Li$_2$EuSiO$_4$ in P3$_1$21, trigonal | DFT-r2SCAN (remark: without LO-TO splitting) | highest Γ-point phonon frequency 948 1/cm